Calculated properties

According to EAM (force field), palladium has a bulk elastic modulus of 195 GPa. In the lab, it shows a bulk modulus of 195 GPa (fcc, 0 K).
According to PET-OMat-S (machine-learned potential), rhombohedral Hg6CdSe3Te4 (space group #160) has a bulk elastic modulus of 36 GPa.
At the MACE-MPA-0 (machine-learned potential) level, orthorhombic BiCu2LaBa2O7 (space group #25) shows a bulk elastic modulus of 94 GPa.
According to PET-OMAD-S (machine-learned potential), tetragonal Hf2Ge2SeS (space group #99) has a bulk elastic modulus of 122 GPa.